We ran r2SCAN+D3(BJ)-ATM on Pd6Zn2B (space group Fm-3m) and found that its E_f is -0.41 eV/atom.
We ran rev-vdW-DF2 on Sr5As3 (space group P6_3/mcm) and found that its electronic density of states near the Fermi level (within about 0.4 eV) is 0.267 states/eV per atom.